B1 AsIn / DFT (LDA) / Poisson's ratio (Hill): 0.317 / polycrystalline P-wave velocity: 4.078 km s⁻¹ / polycrystalline transverse sound velocity: 2.112 km s⁻¹ / Debye characteristic temperature from elastic data: 249.4 K [expt.: AsIn (F-43m): Poisson's ratio 0.3, longitudinal speed of sound 4.28 km/s, transverse speed of sound 2.35 km/s; AsIn (sphalerite, F-43m): Debye temperature 249 K]
rock-salt CTa / hybrid DFT (HSE06) / Poisson's ratio (Hill): 0.216 / polycrystalline P-wave velocity: 6.845 km s⁻¹ / polycrystalline transverse sound velocity: 4.119 km s⁻¹ / Debye characteristic temperature from elastic data: 609.6 K [expt.: Poisson's ratio 0.24 (face centered cubic), Debye temperature 572 K (NaCl type, from elastic constants)]
C15 Cr2Ti / DFT (r2SCAN) / Poisson's ratio (Hill): 0.334 / polycrystalline P-wave velocity: 7.080 km s⁻¹ / polycrystalline transverse sound velocity: 3.533 km s⁻¹ / Debye characteristic temperature from elastic data: 499.0 K
cubic Ir2LiSi in Fm-3m / DFT (r2SCAN) / Poisson's ratio (Hill): 0.265 / polycrystalline P-wave velocity: 5.517 km s⁻¹ / polycrystalline transverse sound velocity: 3.118 km s⁻¹ / Debye characteristic temperature from elastic data: 450.9 K